Calculated properties

crystal, symmetry, functional, result
TmHfN2, R-3m, DFT (r2SCAN), "resistivity times mean free path 11.7 10⁻¹⁶ Ω m²; resistivity times mean free path, along the best axis 10.7 10⁻¹⁶ Ω m²; resistivity times mean free path, along the worst axis 12.2 10⁻¹⁶ Ω m²; spin polarisation of the current, negative for the minority spin 0.00 %"
Y2Co3Si6, P-3m1, DFT (r2SCAN), "resistivity times mean free path 20.0 10⁻¹⁶ Ω m²; resistivity times mean free path, along the best axis 15.3 10⁻¹⁶ Ω m²; resistivity times mean free path, along the worst axis 51.2 10⁻¹⁶ Ω m²; spin polarisation of the current, negative for the minority spin 0.00 %"
CsTa₉W₄GaBi₄, Pmmm, DFT (r2SCAN), "resistivity times mean free path 61.4 10⁻¹⁶ Ω m²; resistivity times mean free path, along the best axis 40.8 10⁻¹⁶ Ω m²; spin polarisation of the current, negative for the minority spin 0.00 %"
LaSc₂O₄, Cmcm, DFT (r2SCAN), "resistivity times mean free path 30.2 10⁻¹⁶ Ω m²; resistivity times mean free path, along the best axis 14.5 10⁻¹⁶ Ω m²; resistivity times mean free path, along the worst axis 104.4 10⁻¹⁶ Ω m²; spin polarisation of the current, negative for the minority spin 0.00 %"
CuBeTe₂, R3m, DFT (r2SCAN), "resistivity times mean free path 21.0 10⁻¹⁶ Ω m²; resistivity times mean free path, along the best axis 17.9 10⁻¹⁶ Ω m²; resistivity times mean free path, along the worst axis 32.2 10⁻¹⁶ Ω m²; spin polarisation of the current, negative for the minority spin 0.00 %"
Na₃C₂As, R3̄m, DFT (r2SCAN), "resistivity times mean free path 83.9 10⁻¹⁶ Ω m²; resistivity times mean free path, along the best axis 56.5 10⁻¹⁶ Ω m²; spin polarisation of the current, negative for the minority spin 0.00 %"
V₅B₆, Cmmm, DFT (r2SCAN), "resistivity times mean free path 11.9 10⁻¹⁶ Ω m²; resistivity times mean free path, along the best axis 11.2 10⁻¹⁶ Ω m²; resistivity times mean free path, along the worst axis 12.4 10⁻¹⁶ Ω m²; spin polarisation of the current, negative for the minority spin 0.00 %"
Ti₃Au₂N₂, P3̄m1, DFT (r2SCAN), "resistivity times mean free path 20.4 10⁻¹⁶ Ω m²; resistivity times mean free path, along the best axis 20.1 10⁻¹⁶ Ω m²; resistivity times mean free path, along the worst axis 20.9 10⁻¹⁶ Ω m²; spin polarisation of the current, negative for the minority spin -2 %"
Y2Cu2O2(OH)SeS, R-3m, r2SCAN+D4, "resistivity times mean free path 36.8 10⁻¹⁶ Ω m²; resistivity times mean free path, along the best axis 24.5 10⁻¹⁶ Ω m²; spin polarisation of the current, negative for the minority spin 0.00 %"